Calculated properties

| Crystal | Symmetry | Case | Functional | Remark | Result |
|---|---|---|---|---|---|
| HfMo7 | C2/m | - | DFT-r2SCAN | - | min. plasma freq. over all directions 5.78 eV; largest principal plasma frequency 6.56 eV; a-axis plasma frequency 6.55 eV; ω_p (E ∥ b) 5.78 eV; ω_p,c 6.20 eV; root mean square Fermi velocity 7.36 10⁵ m/s |
| Ca4Fe14O25 | C2 | (111) face | r²SCAN+U | may be polar | surface energy 1.10 J m⁻² |
| AlN4Ti4 | I4/m | face: (0 0 1) | r²SCAN, with faces that a learned potential relaxed and DFT didn't | - | E_f (5 nm NP, from slabs relaxed by MLIP, not DFT) -1.401 eV per atom |
| K2Zn(SO4)2·6H2O Tutton salt | - | - | an optimally tuned hybrid (PBE-based, with a spin-orbit correction) | - | computed lowest direct band gap minus fundamental band gap from the optimally tuned hybrid 0.00 eV |
| InO3P | P21 | (001) face | r²SCAN+rVV10 | - | IE (semilocal DFT) 5.19 eV; depth of the conduction band minimum below the vacuum level in semilocal DFT 2.55 eV |
| LiTlCd2Te4 | Pmn21 | - | r²SCAN+rVV10 | - | magnetic moment per atom 0.00 μB/atom |
| W7PoO24 | P-1 | - | r²SCAN+U | - | magnetic moment per atom 0.00 μB/atom |
| As2Bi14Mg3Ni5O48 | P2 | - | r²SCAN+U | - | E_form -1.25 eV per atom |
| Al2Ru3 | I4/mmm | (001) face, slab: large | DFT-r2SCAN | - | E_ads(F) from r2SCAN -2.17 eV |
| IrNiSn3 | Pnma | - | DFT-r2SCAN | - | E_form -0.22 eV per atom |
| H5Li4Rh | I4/m | - | DFT-r2SCAN | - | modulus of elasticity in shear 39 GPa; Young's modulus of elasticity 92 GPa |
| CdFHO | Pnma | (010) face | HSE06, as a correction to r²SCAN+rVV10 | - | ionization energy (HSE06) 7.68 eV; EA (HSE06, most stable surface) 3.92 eV |